| compound | symmetry | theory | result |
|---|---|---|---|
| MgSiAs2 | Pmc2_1 | DFT (r2SCAN) | mass density 3.58 g/cm^3; atomisation energy per atom 3.40 eV per atom |
| Cs2RbGdI6 | R3 | DFT (PBE) | mass density 3.67 g/cm^3; signed distance to the hull of all other phases (positive above) 14 meV per atom; atomisation energy per atom 2.90 eV per atom |